MACE-MPA-0+D3(BJ) (machine-learned potential) gives S substituting for N (site 3 of 4) in Sc5InN6 (P2/m) (1 in 12) a substitutional energy of 0.88 eV.

DFT-PBE gives Cd substituting for Zn (site 2 of 2) in MgZn3Te4 (Pmm2) (1 in 12) (remark: doubtful: it includes the strain energy of another functional's geometry) a substitutional energy of 0.07 eV.

DFT-PBE predicts that a Ga-for-Zn substitution (Ga_Zn) in ZnMg3O4 (P4/mmm) (1-in-4 replacement) has a substitutional energy of 1.12 eV.

PBEsol+D3(BJ) predicts that Hg substituting for Ga in a sheet of GaAlO3 (1 in 7) (remark: doubtful: it includes the strain energy of another functional's geometry) has a substitutional energy of 4.92 eV.

r²SCAN+SOC predicts that Cu substituting for Ta in Be2Ta (Fd-3m) (1 in 8) has a substitutional energy of 0.58 eV.

DFT-r2SCAN predicts that a Si-for-Sb substitution (Si_Sb) in Ge2SbGaTe5 (P3m1) (1-in-4 replacement) (remark: doubtful: it includes the strain energy of another functional's geometry) has a substitutional energy of 0.59 eV.

RPBE gives a S-for-I substitution (S_I) in Sr2H3I (P-3m1) (1-in-4 replacement) (remark: doubtful: it includes the strain energy of another functional's geometry) a substitutional energy of 1.03 eV.

SevenNet-l3i5 (machine-learned potential) predicts that a Sb-for-Pb substitution (Sb_Pb) (site 2 of 2) in TiZrPb2O6 (P4mm) (1-in-6 replacement) (remark: doubtful: it relaxed to a cell whose proportions differ from the given one's by over 8%) has a substitutional energy of 0.88 eV.

DFT (LDA) gives Bi substituting for Te in 2H-WTe2 (P63/mmc) (1 in 16) (remark: doubtful: it includes the strain energy of another functional's geometry) a substitutional energy of 1.53 eV.

DFT (LDA) gives Hf substituting for Ti (site 2 of 2) in WTi3C4 (R-3m) (1 in 12) (remark: doubtful: it includes the strain energy of another functional's geometry) a substitutional energy of 0.21 eV.

MACE-MPA-0 (machine-learned potential) predicts that S substituting for N in NbZrN2 (P-6m2) (1 in 18) has a substitutional energy of 2.24 eV.

DFT-PBEsol gives a Ce-for-Si substitution (Ce_Si) in beta-Si3N4 (1-in-12 replacement) a substitutional energy of 2.91 eV.